Computed values

formula	system	method	remark	log10(net TOF / s⁻¹) at 150 °C, without competing reactions	log10(net TOF / s⁻¹) at 250 °C, without competing reactions	log10(net TOF / s⁻¹) at 350 °C, without competing reactions
amorphous HfO2 with 6.7 OH/nm²	reaction O-H* + GaMe3 → O-GaMe2* + CH4 (GaMe3 = trimethylgallium) at a full inhibitor layer of butanethiol (bound by BuSH + OH* → C4H9S* + H2O; 3.3 per nm²), cell footprint 1.19 nm², gas pressure set to 10 Pa	transition-state theory on HSE06-D3(BJ)//r2SCAN+rVV10	not checked against measurements; one patch of a glass that a learned potential made; with estimated vibrations	-4.8	-4.4	-4.1